Cr$_{2}$VO$_{6}$ (chromium vanadium oxide) (Cm, No. 8)
functional: r2SCAN+U
magnetic moment per atom: 0.56 μB per atom

Sc$_{2}$FeSi$_{2}$ (scandium iron silicide) (Immm, No. 71)
functional: r²SCAN
volume: 16.3 Å^3/atom

Mn2O(SO4) (I41/amd)
functional: r2SCAN+U+rVV10
magnetic moment per atom: 0.00 μB per atom

AgAl$_{3}$As$_{2}$Te$_{2}$ (P$\bar{4}$m2, No. 115)
functional: r²SCAN
theoretical density: 4.64 g/cm³
energy above the lowest-energy combination of other phases: 34 meV/atom
crystal binding energy relative to isolated atoms: 3.49 eV atom⁻¹